{"compound": "orthorhombic Ca3Pd3Sn", "space_group": "Cmcm", "method": "DFT-r2SCAN", "colour CIELAB (L*)": 76, "colour CIELAB (a*)": 6, "colour CIELAB (b*)": 2, "colour CIELAB (C*)": 6}
{"compound": "cubic Sc3AgC", "space_group": "Pm-3m", "method": "DFT-r2SCAN", "colour CIELAB (L*)": 75, "colour CIELAB (a*)": -7, "colour CIELAB (b*)": -1, "colour CIELAB (C*)": 8}
{"compound": "trigonal ZrPt3Zn2", "space_group": "P-3m1", "method": "DFT-r2SCAN", "colour CIELAB (L*)": 77, "colour CIELAB (a*)": 4, "colour CIELAB (b*)": 8, "colour CIELAB (C*)": 9}
{"compound": "cubic ScZr3O", "space_group": "Pm-3m", "method": "DFT-r2SCAN", "colour CIELAB (L*)": 84, "colour CIELAB (a*)": -4, "colour CIELAB (b*)": 8, "colour CIELAB (C*)": 9}
{"compound": "Sr2Pd4Ga3", "space_group": "Cmce", "method": "DFT-r2SCAN", "colour CIELAB (L*)": 80, "colour CIELAB (a*)": 0.00, "colour CIELAB (b*)": 10, "colour CIELAB (C*)": 10}
{"compound": "cubic YMgAuZn", "space_group": "F-43m", "method": "DFT-r2SCAN", "colour CIELAB (L*)": 72, "colour CIELAB (a*)": 11, "colour CIELAB (b*)": -5, "colour CIELAB (C*)": 12}
{"compound": "orthorhombic ScCu6Zn6", "space_group": "Immm", "method": "DFT-r2SCAN", "colour CIELAB (L*)": 86, "colour CIELAB (a*)": 2, "colour CIELAB (b*)": 13, "colour CIELAB (C*)": 13}
{"compound": "tetragonal Ba2Pd4InGe3", "space_group": "P-4m2", "method": "DFT-r2SCAN", "colour CIELAB (L*)": 84, "colour CIELAB (a*)": -6, "colour CIELAB (b*)": 22, "colour CIELAB (C*)": 23}
{"compound": "orthorhombic Sc2ZrPdCu2Al3", "space_group": "Amm2", "method": "DFT-r2SCAN", "colour CIELAB (L*)": 76, "colour CIELAB (a*)": 0.00, "colour CIELAB (b*)": 1, "colour CIELAB (C*)": 1}
{"compound": "trigonal YPdPtAl", "space_group": "P-3m1", "method": "DFT-r2SCAN", "colour CIELAB (L*)": 75, "colour CIELAB (a*)": 9, "colour CIELAB (b*)": 11, "colour CIELAB (C*)": 14}
{"compound": "monoclinic MgScTa2N4", "space_group": "P2/m", "method": "DFT-r2SCAN", "colour CIELAB (L*)": 79, "colour CIELAB (a*)": 1, "colour CIELAB (b*)": 27, "colour CIELAB (C*)": 27}
{"compound": "MnGa2Al6", "space_group": "P-62m", "method": "DFT-r2SCAN", "colour CIELAB (L*)": 89, "colour CIELAB (a*)": 0.00, "colour CIELAB (b*)": -3, "colour CIELAB (C*)": 3}